First-principles data

compound	case	functional	remark	result
B interstitial at the (110) twin boundary of MnP-type NiSi	1.47 solute atoms/nm²	r2SCAN	not checked against measurements	segregation energy from the same sort of site in bulk NiSi (negative if bound) (most stable site) -0.56 eV
non-crystalline In-Zn oxide of metal composition In:Zn = 1:1	O atom (bonded to 2 In and 1 Zn at 1.95 to 2.09 Å), quenched, defect-free, sample ID 7	HSE06 on r2SCAN geometries	such values missed their lab check; a learned potential made the glass	quadrupole coupling C_Q of ¹⁷O 4.50 MHz